We ran the relaxation of a second structure type (r²SCAN+rVV10) on HgGeTe<sub>2</sub> (space group R-3m, No. 166) and found that its calculated change of the functional's gap to the chalcopyrite form is 0.15 eV and its change of volume to the chalcopyrite form is 33.3 %.